Within r2SCAN+rVV10, layered hexagonal AlN co-doped with 16.7 cat% Ga and 16.7 cat% Y, held flat (stress-free, Al32Ga8Y8N48 SQS supercell, one configuration) is found to have an effective number of nearest neighbors of N of 4.1 and a mean bond length of nitrogen atoms of 1.987 Å.

the zinc-blende phase of Al0.75Sc0.25N in which silicon substitutes for 2.08% of the cations and carbon for 2.08% of the anions (stress-free, Al35Sc12SiCN47 SQS supercell, one configuration) was studied in r2SCAN+rVV10, where its effective number of nearest neighbors of N equals 3.8, its mean bond length of nitrogen atoms equals 1.932 Å, its effective number of nearest neighbors of C equals 3.8 and its mean bond length of carbon atoms equals 1.927 Å.

GaN (wurtzite), Zn content 25% and Ge content 25% of cation sites (stress-free, Ga24Zn12Ge12N48 SQS supercell, one configuration) was studied in r2SCAN+rVV10, where its effective number of nearest neighbors of N equals 3.8 and its mean bond length of nitrogen atoms equals 1.933 Å.

cubic rocksalt (B1) AlN with indium and lanthanum substituting 8.33% and 8.33% of the cations, respectively (stress-free, Al40In4La4N48 SQS supercell, one configuration) was studied in r2SCAN+rVV10, where its effective number of nearest neighbors of N equals 4.8 and its mean bond length of nitrogen atoms equals 2.038 Å.

Within r2SCAN+rVV10, layered hexagonal AlN co-doped with 8.33 cat% Zn and 8.33 cat% Hf, held flat (epitaxial constraint: wurtzite-phase (0001), biaxial strain +2%, single quasirandom configuration, Al40Zn4Hf4N48) is found to have an effective number of nearest neighbors of N of 3.8 and a mean bond length of nitrogen atoms of 1.896 Å.

Within r2SCAN+rVV10, cubic rocksalt (B1) AlN with lithium and tantalum substituting 4.17% and 4.17% of the cations, respectively (stress-free, Al44Li2Ta2N48 SQS supercell, one configuration) is found to have an effective number of nearest neighbors of N of 5.9 and a mean bond length of nitrogen atoms of 2.026 Å.

Within r2SCAN+rVV10, cubic rocksalt (B1) GaN with lithium and hafnium substituting 12.5% and 25% of the cations, respectively (stress-free, Ga30Hf12Li6N48 SQS supercell, one configuration) is found to have an effective number of nearest neighbors of N of 5.0 and a mean bond length of nitrogen atoms of 2.109 Å.

antipolar orthorhombic (Pbca) Hf0.5Zr0.5O2 with N on 3.12% of the anion sites and F on 3.12% of the anion sites (stress-free, Hf16Zr16O60N2F2 SQS supercell, one configuration) was studied in r2SCAN+rVV10, where its effective number of nearest neighbors of N equals 4.0, its mean bond length of nitrogen atoms equals 2.121 Å, its effective number of nearest neighbors of F equals 2.9 and its mean bond length of fluorine atoms equals 2.248 Å.

Within r2SCAN+rVV10, layered hexagonal GaN co-doped with 25 cat% Zn and 8.33 cat% Mo, held flat (stress-free, Ga32Zn12Mo4N48 SQS supercell, one configuration) is found to have an effective number of nearest neighbors of N of 3.6 and a mean bond length of nitrogen atoms of 1.954 Å.

cubic zinc-blende AlN with 16.7% of the cations substituted by In and 16.7% by Y (stress-free, Al32In8Y8N48 SQS supercell, one configuration) was studied in r2SCAN+rVV10, where its effective number of nearest neighbors of N equals 3.5 and its mean bond length of nitrogen atoms equals 1.958 Å.

Within r2SCAN+rVV10, layered hexagonal (held flat) AlN with Zn on 16.7% of the cation sites and Ti on 16.7% of the cation sites (clamped to the wurtzite phase's (0001) plane at +2% biaxial strain, one quasi-random Al32Zn8Ti8N48 cell) is found to have an effective number of nearest neighbors of N of 3.9 and a mean bond length of nitrogen atoms of 1.901 Å.

Within r2SCAN+rVV10, layered hexagonal AlN co-doped with 16.7 cat% Zn and 16.7 cat% Zr, held flat (epitaxial constraint: wurtzite-phase (0001), biaxial strain -1%, single quasirandom configuration, Al32Zn8Zr8N48) is found to have an effective number of nearest neighbors of N of 3.3 and a mean bond length of nitrogen atoms of 1.857 Å.